Calculated properties

Ba2Cu2F7 (P-1) | r²SCAN+U | energy separation between the spin-up and spin-down valence band maxima: 1.89 eV | opposite-spin conduction band edge above the CBM: 1.96 eV
BaSr3Sn4O12 (Pm) | r2SCAN | average partial charge on barium by Bader partitioning: 1.57 e | average partial charge on strontium by Bader partitioning: 1.63 e | average partial charge on tin by Bader partitioning: 2.59 e | average partial charge on oxygen by Bader partitioning: -1.40 e
ThCoC2 (Amm2) | r2SCAN | N_6d(EF) of Th in states/(eV·Th atom): 0.51 | N_5f(EF) of Th in states/(eV·Th atom): 0.21 | N_3d(EF) of Co in states/(eV·Co atom): 0.67 | N_2p(EF) of C in states/(eV·C atom): 0.21
PtAgAu (P3m1) | r2SCAN | mean Bader atomic volume of platinum: 17.2 Å^3 | mean Bader atomic volume of silver: 15.1 Å^3 | mean Bader atomic volume of gold: 17.1 Å^3
TlCaO2Cl (P2_1/m) | r²SCAN + spin-orbit coupling | electronic band gap at the r2SCAN+SOC level: 2.27 eV
Ba(BF4)2 (C2/m) | HSE06 | theoretical energy band gap: 10.62 eV
Sr6Sb3As (P21/c) | r²SCAN+rVV10 | electric field gradient (EFG) Vzz at arsenic nuclei: 4.90 ×10²¹ V/m² | arsenic electric field gradient (EFG) asymmetry parameter: 0.80 | size of the As NMR quadrupolar coupling CQ: 36.9 MHz | highest pure quadrupole resonance frequency of arsenic: 20.3 MHz
Ba2PdCuBi2 (P-6m2) | r²SCAN+rVV10 | interband part of Im ε(ω) at a photon energy of 3 eV: 7.2 | interband part of Im ε(ω) at a photon energy of 5 eV: 5.7
Sc3MgGa2 (P-3m1) | r2SCAN | unscreened plasma energy of the conduction electrons: 2.70 eV | lowest plasmon energy: 13.77 eV | solar absorptance at zero transmittance: 45 % | T_vis of a 10 nm film: 20 % | hyperbolic window width: 0.00 eV | average interband dielectric loss factor ε″ over the 800–2500 nm band: 22
Sr2Mg3Zn6 (Cmmm) | r2SCAN | minimum Zn–Zn interatomic distance: 2.37 Å | Mg–Zn nearest-neighbor distance: 2.77 Å | Sr–Zn nearest-neighbor distance: 3.44 Å
Y2Ag5Al5 (Pmmm) | r2SCAN | shear modulus μ: 58.2 GPa | modulus of elasticity in tension: 146 GPa | transverse contraction ratio: 0.25 | crystallographic density Dx: 6.27 g/cm3 | bulk modulus of elasticity: 99.1 GPa | universal elastic anisotropy index: 0.02
BaHfN2 (P4/nmm) | r²SCAN shifted to the HSE06 gap | ordinary-ray index of refraction at a wavelength of 589 nm: 2.67 | refractive index for 589 nm light polarised parallel to the c-axis: 2.74
YRh2B2 (Fddd) | r2SCAN | theoretical energy band gap: 0.00 eV
MgSO3 (P2_1/c) | r2SCAN | cell volume per atom: 12.0 A^3/atom
GeSb2Te4 (R3m) | r²SCAN+rVV10 shifted to the HSE06 gap | ordinary-ray index of refraction at a wavelength of 589 nm: 4.72 | refractive index for 589 nm light polarised parallel to the c-axis: 6.35 [lab value: GeSb2Te4 (amorphous): refractive index = 4.1 (film, at 650 nm); GeSb2Te4 (rock salt, Fm-3m): refractive index = 3.6 (film, at 650 nm, metastable crystalline)]
YNi2Te3 (P2_1/m) | r2SCAN | E_f: -0.66 eV atom⁻¹
SrPd3Be2 (P6/mmm) | r2SCAN | average partial charge on strontium by Bader partitioning: 1.37 e | average partial charge on palladium by Bader partitioning: -1.40 e | average partial charge on beryllium by Bader partitioning: 1.41 e
LaCoSn3 (Cmmm) | r2SCAN | Co–Sn nearest-neighbor distance: 2.49 Å | La–Sn nearest-neighbor distance: 3.37 Å
Sc2CoZn (P4/mmm) | r2SCAN | absorption cross section per unit volume of a small sphere in water from 400 to 700 nm: 16 μm²/μm³ | absorption cross section per unit volume of a small sphere in water from 700 to 1350 nm: 9.3 μm²/μm³
V2CAs (P63/mmc) | r2SCAN | per-atom electron population of the occupied As(4p) states: 3.6 | occupied As 4p band centre relative to EF: -4.30 eV
AuSnP2 (C2/m) | r2SCAN | per-atom electron population of the occupied P(3p) states: 3.4 | occupied P 3p band centre relative to EF: -4.72 eV
Sc2SbN (P4/nmm) | r2SCAN | wavelength of the reflectance dip: 650 nm | reflectivity at the dip: 39 %
K6ZnS4 (P63mc) | r²SCAN+rVV10 | electron band mass: 0.44 m₀
ZnCr2Se2S2 (F-43m) | r2SCAN | electric field gradient (EFG) Vzz at sulfur nuclei: 3.87 ×10²¹ V/m² | sulfur electric field gradient (EFG) asymmetry parameter: 0.01 | size of the S NMR quadrupolar coupling CQ: 6.49 MHz | highest pure quadrupole resonance frequency of sulfur: 3.25 MHz